First-principles data

Task: estimate the DFT (r2SCAN) result for interstitial As in C (Fd-3m) (charge +1, 2 unpaired electrons).
Answer: As–C distance (5th nearest C atom) 2.04 Å and bond-stretching force constant k between As and its 5th closest C atom 4.7 eV/Å²